r²SCAN run on an O vacancy in amorphous In-Sn-Zn oxide (In:Sn:Zn = 4:1:1), mean over sites (remark: a learned potential made the glass; not checked against measurements; the RPA puts such levels lower in energy; some of its traps are shallow in r2SCAN, and may ionise in a larger cell; leaves out sites that trap nothing; at some sites another trap is over 1 eV lower) finished: transition level below conduction band (+2/0) = -0.81 eV, transition level below conduction band (+2/0, after any downhill hop at each charge) = -0.97 eV, transition level below conduction band (+2/0, with both charges kept at one site) = -0.44 eV
rev-vdW-DF2 run on bare θ-TaN(0001), ending in Ta, ordered monolayer of the thiol C10H5F17S (R-SH → RS* + ½ H2, R = 1H,1H,2H,2H-perfluorodecyl), 3.84 molecules per nm², 2 per cell (remark: this kind of calculation missed its lab check; such changes were mostly too negative) finished: change in work function on coating = -0.18 eV
r²SCAN run on amorphous ternary oxide containing indium and gallium in a mole ratio of 1 to 1, In atom (bonded to 5 O; 2.22 Å from the defect) at an O vacancy (charge +2; the missing O was bonded to 4 In; nearest metals In at 2.1 Å, In at 2.2 Å, In at 2.2 Å, In at 2.2 Å and Ga at 3.4 Å) (remark: not checked against measurements; a learned potential made the glass; without the cell's charged background, about 0.2 eV higher per unit of positive charge; with the core hole its sign may differ) finished: initial-state In 1s binding-energy shift (relative to its element's mean in the defect-free film) = 0.00 eV, initial-state In 1s binding-energy shift (relative to the same atom without the defect) = 0.13 eV
LAK on r2SCAN geometries run on amorphous ternary oxide containing indium and zinc in a mole ratio of 1 to 3, Zn atom (bonded to 4 O; 3.56 Å from the defect) at an O vacancy holding one H (charge +1; as H on metal; the missing O was bonded to 2 In and 2 Zn; nearest metals Zn at 1.9 Å, Zn at 2.2 Å, In at 2.4 Å, In at 2.4 Å and Zn at 3.1 Å) (remark: such values missed their lab check; a learned potential made the glass) finished: quadrupole coupling C_Q of ⁶⁷Zn = -17.8 MHz
DD-PBE0 run on H interstitial in an amorphous In-Si mixed oxide (In:Si = 14:1 by moles of metal), average over sites (remark: a learned potential made the glass; not checked against measurements; some of its traps are shallow in r2SCAN, and may ionise in a larger cell) finished: transition level below conduction band (+1/-1) = -0.92 eV, transition level below conduction band (+1/-1, after any downhill hop at each charge) = -0.92 eV
r²SCAN run on amorphous form of Ga2O3, Ga atom (with a share of the trapped electrons; neighbours O at 1.90, 1.93 and 1.96 Å; nearest metal Ga at 2.43 Å; 1.86 Å from the defect) at an O vacancy holding one H (charge -1; as H on metal; the missing O was bonded to 3 Ga; nearest metals Ga at 1.9 Å, Ga at 1.9 Å, Ga at 2.0 Å, Ga at 2.6 Å and Ga at 3.2 Å) (remark: a learned potential made the glass; metals trap two of the electrons) finished: gain of s electrons in the atom's sphere (relative to the same atom without the defect) = 0.14
rev-vdW-DF2 run on reaction Rh(MeCp)(chd)* + O* → Rh(MeCp)* + cyclo[CH(O)CHCH2CH2CHCH]* on Rh(211) precovered with 7.9 O per nm², 1.78 nm² cell, chd: 1,3-cyclohexadiene (remark: the layer rearranges into a higher form than its reference, and a lower one may exist; the barrier may be too low, as DFT didn't follow the whole path; an earlier saddle may be higher) finished: Rh-C distance in the transition state (breaking bond) = 3.14 Å, C-O distance in the transition state (forming bond) = 1.75 Å, magnitude of the transition state's imaginary frequency (rigid slab) = 543 cm-1, net Bader charge on the adsorbate in the transition state = -0.15 e, zero-point correction to the forward barrier = -0.10 eV
HSE run on V_O + NH complex near the a-Al2O3/a-InGaZnO4 interface, 0.4 Å deep in a-Al2O3, measured from interface 2 (remark: one site in one model; shallow levels aren't counted; the passivant doesn't stay bonded at the defect; includes a wider rearrangement of the stack; a more oxidized form may be more stable; a charge that is stable in HSE06 wasn't tried in r2SCAN) finished: stable charge with the Fermi level at the VBM of amorphous InGaZnO4 = 6 e
RPBE//r2SCAN+rVV10 run on amorphous SiO2 with 4.1 F per nm², etch step (*O)SiF3 + COF2(g) → *OCOF + SiF4(g) (COF2 breaking the last Si-O back bond; once the site has reacted with 2 HF), at the Si that starts bonded to F at 1.56, F at 1.57, F at 1.57 and O at 1.60 Å, whose 1.60 Å bond breaks, 1.45 nm² cell (remark: r2SCAN+rVV10 missed its lab check on barriers; one patch of a glass that a learned potential made; one site of one small amorphous model; the surface is metastable, as it has a lower form) finished: activation barrier (from the adsorbed state) = 3.32 eV, transition-state energy (relative to the separated reactants) = 3.26 eV, reverse barrier (from the adsorbed products) = 3.00 eV
r2SCAN+rVV10//rev-vdW-DF2 run on dissociation step N2H4(ad) → 2 NH2(ad) on Mo(110) initially covered with 2.3 × 10¹⁴ acac per cm², 1.75 nm² cell, acac: acetylacetonate (remark: the same calculation in rev-vdW-DF2 missed its lab check on clean surfaces' barriers; the layer has a lower arrangement that the search missed) finished: activation barrier from the adsorbed reactant = 0.50 eV
LDA on r2SCAN+rVV10 geometries run on orthorhombic (Pca2_1) HfO2(111) ferroelectric capacitor with Ru(0001) electrodes at zero bias, 6 cation planes thick, hcp Ru strained to fit the film, abrupt single-domain model, polarization counted from cubic fluorite, with 1/2 O removed and 1/2 F added for each outermost cation at its top interface, polarized away from the top interface (remark: the same calculation in HSE06 missed its lab check) finished: electron barrier (interface that the polarization points away from) = 1.51 eV, electron barrier (interface that the polarization points toward) = 1.95 eV, hole barrier (interface that the polarization points away from) = 2.78 eV, hole barrier (interface that the polarization points toward) = 2.34 eV
HSE06 on r2SCAN geometries run on amorphous ternary oxide containing indium and gallium in a mole ratio of 2 to 1, O atom (bonded to 2 In and 1 Ga; 3.73 Å from the defect) at interstitial H (charge -1; as a hydroxyl; nearest metals In at 2.6 Å, In at 2.8 Å, In at 2.8 Å, In at 2.8 Å and Ga at 2.8 Å) (remark: such values missed their lab check; a learned potential made the glass; metals trap two of the electrons, and in HSE06 such forms are almost never as stable as charge +1; includes a lasting rearrangement of the glass) finished: quadrupole coupling C_Q of ¹⁷O = 5.85 MHz
harmonic transition-state theory on RPBE//rev-vdW-DF2 run on the reaction CH3CH2CH3* → CH3CHCH3* + H* on Si/Ti-terminated Ti5Si3(0001) (remark: the program warned about an electronic state; the reactant is unbound in this method, so this means little) finished: log10 of the forward rate constant in s⁻¹ (200 °C) = 5.6, log10 of the forward rate constant in s⁻¹ (300 °C) = 6.7, log10 of the forward rate constant in s⁻¹ (400 °C) = 7.6
r2SCAN ΔSCF on r2SCAN+rVV10 geometries run on clean (-111) face of ZrO2 in the monoclinic phase, C atom (bonded to 3 H and N; C-N 1.45 Å; one of 7 alike) of intact adsorbed Zr(NMe2)4, coverage 0.75 × 10¹⁴ cm⁻² (remark: not checked against measurements; at best metastable, as a reacted form is lower) finished: core-level C 1s binding-energy shift (relative to C bonded to 3 H and N in gaseous Zr(NMe2)4, a mean over 8 such atoms) = -0.42 eV, initial-state part of the C 1s shift (relative to C bonded to 3 H and N in gaseous Zr(NMe2)4, a mean over 8 such atoms) = 0.53 eV, final-state (screening) part of the C 1s shift (relative to C bonded to 3 H and N in gaseous Zr(NMe2)4, a mean over 8 such atoms) = -0.95 eV
r2SCAN+rVV10 on rescaled rev-vdW-DF2 geometries run on substitutional Sb at the Ti site 4.6 Å below the Si/Ti-terminated C54-TiSi2(131) surface, shortest axis a, longest axis c (remark: the same calculation in rev-vdW-DF2 missed its lab check on pure metals) finished: substitution energy (Sb taken from gaseous SbH3 minus 3/2 H2, Ti returned to solid Ti) = 3.57 eV
r2SCAN+rVV10 run on W(110) with no preadsorbed species, band of the bend of CH bonded to two C and W (the lower in wavenumber of 2 such; 2 modes per cell) at the reacting site after the step RuCp2 → Ru(C5H5)* + C5H5*, cell area 1.1 nm² (remark: such values missed their lab check in r2SCAN+rVV10; the product may have lower forms) finished: harmonic wavenumber of the band's lowest mode = 703 cm-1, harmonic wavenumber of the band's highest mode = 737 cm-1
ωB97M-V//ωB97X-D3(BJ) run on reactant complex of the gas-phase abstraction Ir(EtCp)(CO)2 + CH3 → Ir(cyclo[C(CH2CH2)CHCHCHCH])(CO)2 + CH4, S = 1/2 (remark: not checked against measurements) finished: enthalpy at 298 K relative to the separated reactants = -5.3 kJ/mol
r2SCAN molecular dynamics run on uncovered MgO(100) substrate, one impact of a neutral 15 eV Ar atom, incident along the normal, aimed at a point 0.1 Å from the highest Mg atom, on a line that passes 0.10 Å from Mg at the top and 0.09 Å from O 2.1 Å below the top, slab at 0 K, depths below the host's highest atom, negative above it (remark: one trajectory, not a mean) finished: distance from the projectile to its nearest atom (at 97 fs) = 2.35 Å, distance from the projectile to its nearest atom (at 115 fs) = 2.85 Å, distance from the projectile to its nearest atom (at 130 fs) = 3.36 Å, distance from the projectile to its nearest atom (at 145 fs) = 3.95 Å
HSE run on interstitial O near the interface of SiO2 on the polar faces of 4H-SiC, 0.6 Å into the amorphous SiO2 from interface 2, the C face, (000-1), of 4H-SiC against SiO2, bonded to 1 C + 2 Si at charge +2, bonded to 2 Si at charge -2 (remark: one site in one model) finished: net spin moment (charge state 0) = 0.00 μB, length of the O atom's shortest bond, to C (charge state 0) = 1.451 Å, intrinsic atomic orbital (IAO) charge of the O atom (charge state 0) = -0.68 e
r²SCAN run on Cu substituting for Al at the Σ5 (210)[001] symmetric tilt grain boundary in CsCl-type NiAl, one solute atom per 0.73 nm² (remark: not checked against measurements) finished: segregation energy from a substitutional site in bulk NiAl (negative if bound) (most stable site) = -0.13 eV
LC-ωPBE-D3(BJ)/SMD//B3LYP-D4 run on aqueous cleavage of the Si-Si bond of Si(OH)3-SiH2CH3 (a cluster model of carbon-doped silicon) by F⁻, with 3 extra explicit water molecules and 1 M etchant, via an associative route (remark: this method missed its lab check) finished: Gibbs energy of the reactant complex relative to the separated reactants (25 °C) = 20.7 kJ/mol, Gibbs energy of the first transition state relative to the separated reactants (Si-F forms, 25 °C) = 48.4 kJ/mol, Gibbs energy of the first intermediate relative to the separated reactants (adduct, 25 °C) = 44.3 kJ/mol, Gibbs energy of the second transition state relative to the separated reactants (Si-Si breaks, 25 °C) = 99.3 kJ/mol, Gibbs energy of the second intermediate relative to the separated reactants (with the bond broken and a new group on the center, 25 °C) = 72.3 kJ/mol, Gibbs energy of the product complex relative to the separated reactants (25 °C) = -71.3 kJ/mol
r2SCAN ΔSCF on r2SCAN+rVV10 geometries run on Ir(111) surface with a 1/4 ML (2×2) oxygen overlayer in fcc hollow sites, surface O atom (bonded to Ir, and to W of the adsorbate; 0.8 Å above the adsorbate-free surface's top heavy atom) beside intact adsorbed WOCl4, coverage 0.98 × 10¹⁴ cm⁻² (remark: its lab check passed, but had no case like this; partly dissociated, with a bond stretched by over 18%; at best metastable, as a reacted form is lower; a bond of the surface opens) finished: core-level O 1s binding energy (from the Fermi level, calibrated to one measured line) = 529.97 eV
DLPNO-CCSD(T)/CBS//B3LYP-D4 plus ωB97M-V/SMD solvation run on HF-assisted H2O2 oxidation of the Si-Si bond of the Si model cluster SiH(SiH3)F-SiH3 in aqueous solution, extra explicit H2O: 3, etchant: 1 M and preassociated, oxidation: multistep (remark: this method missed its lab check) finished: Gibbs energy barrier at 25 °C (largest rise from the reactants or any minimum reached first) = 87.6 kJ/mol, log10 of the Eyring rate per bond in s⁻¹ (25 °C, 1 mol/L of preassociated etchant) = -2.6
HSE06 on r2SCAN geometries run on amorphous 3:1:1 indium-gallium-zinc oxide, In atom (bonded to 5 O; 3.51 Å from the defect) at an O vacancy (charge +2; the missing O was bonded to 2 In and 1 Ga; nearest metals Ga at 2.1 Å, In at 2.2 Å, In at 2.3 Å, In at 3.2 Å and Zn at 3.3 Å) (remark: such values missed their lab check, which had only other elements; a learned potential made the glass; includes a lasting rearrangement of the glass) finished: quadrupole coupling C_Q of ¹¹⁵In = -271 MHz
r²SCAN run on non-polar orthorhombic (Pbcn) HfO2 with Er on 6.25% of the cation sites and compensating vacancies on 1.56% of the O sites, clamped to the polar phase's (001) plane at -2% biaxial strain, in its own lowest orientation, one quasi-random Hf30Er2O63 cell (remark: not checked against measurements) finished: shortest edge of the pseudocubic cell = 4.943 Å, middle edge of the pseudocubic cell = 5.155 Å, longest edge of the pseudocubic cell = 5.737 Å
(RPA+rSE)@PBEsol//r2SCAN+rVV10 run on Ge(100)-(2×1):H (one H on each dimer atom) with 3.1 H per nm² replaced by Br, reaction H(surface) + HBr(g) → Br(surface) + H2(g), 1.28 nm² surface cell (remark: r2SCAN+rVV10 missed its lab check on metals) finished: mean reaction energy (from zero up to this coverage) = -0.93 eV
ωB97M-V//r2SCAN+rVV10 run on HNMe2 adsorbed on GaAs(100)-(2×2), ending in As-S pairs, molecular adsorbate, areal density 0.78 nm⁻² (remark: not checked against measurements) finished: adsorption energy (negative if bound) = -1.12 eV
r2SCAN+rVV10 with HSE06 band edges run on monoclinic arsenic tritelluride, Nb(As) defect, 4i site, CN = 6 (Te), d_avg = 2.87 Å, optimal growth limit for incorporation, with μ_Nb − μ_Nb(elemental) = -1.89 eV and μ_As − μ_As(elemental) = -0.01 eV (remark: the defect may not keep this charge in a larger cell; not checked against measurements) finished: formation energy with Fermi level at valence band top (charge -3) = 3.51 eV, formation energy with Fermi level at valence band top (charge -4) = 4.45 eV
ωB97M-V//r2SCAN+rVV10 run on fluorine-terminated m-HfO2(-111) with a F surface density of 18.3 nm⁻², ligand transfer F* + SiBr4 → Br* + SiFBr3, which hands Br to a top Hf atom (originally bonded to 5 F and 3 O), 1.31 nm² surface cell (remark: not checked against measurements; the product has a lower form; the starting site has a lower form; the surface is metastable, as it has a lower form) finished: reaction energy (from the separated reactants to the separated products) = 1.04 eV, desorption energy of the gaseous product = 1.05 eV
r2SCAN+rVV10 with HSE06 band edges run on stibnite antimony sulfide (space group Pnma), Ti(i) defect (remark: a lower state may be missing; less sure for a partly filled d or f shell) finished: transition level above valence band (+4/+3) = 0.99 eV, transition level below conduction band (+4/+3) = 0.84 eV
r²SCAN run on amorphous 10:1:1 indium-gallium-zinc oxide, In atom (bonded to 6 O; 3.63 Å from the defect) at interstitial H (charge -1; as a hydroxyl; nearest metals Ga at 2.7 Å, Zn at 2.7 Å, In at 2.8 Å, In at 3.0 Å and In at 3.2 Å) (remark: not checked against measurements; a learned potential made the glass; it may ionize in a larger cell; metals trap two of the electrons, and in HSE06 such forms are almost never as stable as charge +1; includes a lasting rearrangement of the glass; without the cell's charged background, about 0.2 eV higher per unit of positive charge; with the core hole its sign may differ) finished: initial-state In 1s binding-energy shift (relative to its element's mean in the defect-free film) = -0.23 eV, initial-state In 1s binding-energy shift (relative to the same atom without the defect) = -0.09 eV
r²SCAN run on Re (space group P63/mmc), Mn on Re's site at the I2 stacking fault on (0001) (remark: not checked against measurements) finished: segregation energy (on the site nearest the fault plane, negative if bound) = -0.124 eV